At the HSE06 + SOC level, electron carriers in Sr₆P₃N (No. 148) shows a Seebeck coefficient at 300 K (doping 1e+18 per cm³) of -318 μV/K, a Seebeck coefficient at 300 K (doping 1e+19 per cm³) of -140 μV/K and a Seebeck coefficient at 300 K (doping 1e+20 per cm³) of -38 μV/K.
According to r2SCAN + SOC, hole-type charge carriers in Ag₂CdSiTe₃Se (No. 8) (remark: The undoped crystal's own electrons and holes change the coefficient by 10 μV/K or more up to 10¹⁸ per cm³ at 600 K and up to 10¹⁹ at 900 K, and the second set's often at heavier doping and lower temperature too. Those values hang on the gap, and on giving electrons and holes the same relaxation time. r2SCAN usually makes a gap too narrow. HSE06 gives these bands a gap of 1.01 eV) has a Seebeck coefficient at 300 K (doping 1e+18 per cm³) of 428 μV/K, a Seebeck coefficient at 300 K (doping 1e+19 per cm³) of 251 μV/K, a Seebeck coefficient at 300 K (doping 1e+20 per cm³) of 134 μV/K and a Seebeck coefficient at 300 K (doping 1e+21 per cm³) of 59 μV/K.